Compound, Symmetry, Theory, E(VB) − E(VB−1) [eV]
Sr4SnI4, "C2/m, No. 12", r2SCAN+rVV10, 0.76
monoclinic Cu3SbS3, -, DFT (r2SCAN), 0.04
C9H18N2O4, "P21, No. 4", r2SCAN+rVV10, 0.00
Cu4P3Se4, "P-1, No. 2", DFT (r2SCAN), 0.19
CsCl2, "I4/mmm, No. 139", r2SCAN+rVV10, 0.12
RbZnSbBr6, "P312, No. 149", r2SCAN+rVV10, 0.75
LiBa2GaO4, "P21/m, No. 11", DFT (r2SCAN), 0.01
ATO-type aluminum phosphate, -, DFT (r2SCAN), 0.00
indium monosulfide, "P-6m2, No. 187", r2SCAN+rVV10, 1.00
C11H13FO4, "C2, No. 5", r2SCAN+rVV10, 0.00
Li4RhF7, F-43m, DFT (r2SCAN), 0.00
CsAgBi2O4, "C2/m, No. 12", r2SCAN+rVV10, 0.57
Al7BN8, "Cm, No. 8", DFT (r2SCAN), 0.04
CsAu3Se2, "P-3m1, No. 164", r2SCAN+rVV10, 0.00
samarium disilicate, "P21/c, No. 14", DFT (r2SCAN), 0.00
NbSeBr3, "P2/c, No. 13", r2SCAN+rVV10, 0.04